Computed values

CuTaGe (P6$_{3}$/mmc) | WC | electronic density of states near the Fermi level (within about 0.2 eV): 0.692 states/eV per atom
SrPd4In (F-43m) | rev-vdW-DF2 | electronic density of states near the Fermi level (within about 0.2 eV): 0.439 states/eV per atom
WB$_{2}$ (Pmmn) | LDA | electronic density of states near the Fermi level (within about 0.2 eV): 0.150 states/eV per atom
TiPtCu2 (I4/mmm) | PBEsol | electronic density of states near the Fermi level (within about 0.2 eV): 0.670 states/eV per atom | mean Fermi velocity ⟨v$_{F}$⟩: 3.119 10⁵ m/s | Voigt–Reuss–Hill shear modulus: 72.21 GPa | Young's modulus E in the Hill approximation: 192.9 GPa | c$_{11}$: 265.0 GPa | c$_{12}$: 176.4 GPa
PbAg$_{2}$SrS$_{4}$ (I$\bar{4}$2m), uniaxial ε_[100] = +1.5%, ε$_{⊥}$ = 0 | r2SCAN | electronic density of states near the Fermi level (within about 0.2 eV): 0.572 states/eV per atom | strain energy: 2.011 meV per atom | axial stress under uniaxial loading (tensile positive): 1.684 GPa
Al$_{3}$CuY$_{2}$ (P3m1) | rev-vdW-DF2 | electronic density of states near the Fermi level (within about 0.2 eV): 0.469 states/eV per atom
SnZn$_{2}$AuBa (I4mm) | r²SCAN+SOC | electronic density of states near the Fermi level (within about 0.2 eV): 0.372 states/eV per atom
GaFe$_{7}$ (I4/mmm), ε$_{biax}$ = +3% in the (110) plane | r²SCAN+rVV10 | electronic density of states near the Fermi level (within about 0.2 eV): 0.502 states/eV per atom | degree of spin polarisation around E$_{F}$: -35.95 % | largest on-site spin moment: 2.758 μ_B | strain energy: 8.683 meV per atom | mean in-plane stress σ$_{∥}$ (positive = tensile): 4.168 GPa
Al$_{3}$RhRu$_{3}$Ta (Amm2) | HSE06 | electronic density of states near the Fermi level (within about 0.2 eV): 0.254 states/eV per atom
Ni$_{2}$Y (Fd$\bar{3}$m) | PBEsol | electronic density of states near the Fermi level (within about 0.2 eV): 0.527 states/eV per atom
ordered Hf$_{0.25}$Zr$_{0.75}$N (Pm$\bar{3}$m) | SOGGA | electronic density of states near the Fermi level (within about 0.2 eV): 0.318 states/eV per atom | Voigt–Reuss–Hill shear modulus: 168.2 GPa | Young's modulus E in the Hill approximation: 420.4 GPa | c$_{11}$: 632.2 GPa | c$_{12}$: 104.2 GPa | c$_{44}$: 123.3 GPa
Ga$_{2}$AgZr (P4/mmm), pressure: 6 GPa | r2SCAN | electronic density of states near the Fermi level (within about 0.2 eV): 0.319 states/eV per atom | mean Fermi velocity ⟨v$_{F}$⟩: 6.920 10⁵ m/s
PtV$_{2}$Si$_{2}$ (Immm) | PBEsol | electronic density of states near the Fermi level (within about 0.2 eV): 0.712 states/eV per atom | Voigt–Reuss–Hill shear modulus: 69.30 GPa | Young's modulus E in the Hill approximation: 186.9 GPa | isotropic Poisson ratio (VRH): 0.348 | polycrystalline longitudinal elastic wave velocity v$_{l}$: 5.870 km s⁻¹ | shear sound speed (polycrystalline): 2.833 km s⁻¹
HfGaAl2 (I4/mmm) | HSE06 | electronic density of states near the Fermi level (within about 0.2 eV): 0.229 states/eV per atom | mean Fermi velocity ⟨v$_{F}$⟩: 9.099 10⁵ m/s | Voigt–Reuss–Hill shear modulus: 88.91 GPa | Young's modulus E in the Hill approximation: 211.2 GPa | c$_{11}$: 202.0 GPa | c$_{12}$: 103.5 GPa
Ga$_{5}$N$_{4}$As (I$\bar{4}$m2), lattice fixed to that of Al$_{5}$N$_{4}$As | N12 | electronic density of states near the Fermi level (within about 0.2 eV): 0.092 states/eV per atom
Au$_{3}$Pt (C2/m), ε$_{biax}$ = -2.4% in the (001) plane | r2SCAN | electronic density of states near the Fermi level (within about 0.2 eV): 0.356 states/eV per atom | mean Fermi velocity ⟨v$_{F}$⟩: 8.676 10⁵ m/s | strain energy: 5.795 meV per atom | mean in-plane stress σ$_{∥}$ (positive = tensile): -2.462 GPa